Calculated properties

crystal & symmetry & system & theory & density of states within about 0.2 eV of the Fermi level [states/eV per atom] \\
\hline
Al3Ni2 & P6_3/mmc, No. 194 & at the lattice parameters of Ni2Si3 & MS2 & 0.489 \\
CuPt5 & P4/mmm, No. 123 & - & PBEsol+SOC & 1.325 \\